Formula; System; Method; Remark; Bader charge of Zn (ground state) [e]; Bader charge of Zn (with the core hole, counting its charge) [e]
hydroxylated wurtzite ZnO(0001), with 5.6 bridging OH per nm²; "surface Zn atom (bonded to 3 O, and to N of the adsorbate; 1.1 Å below the adsorbate-free surface's top heavy atom) beside the adsorbed product of the step O-H* + Hf(NMe2)4 → O-Hf(NMe2)3* + HNMe2, coverage 0.92 per nm²"; r2SCAN on r2SCAN+rVV10 geometries; "the slab has an unscreened polarization field; the product may have lower forms"; 1.24; 1.80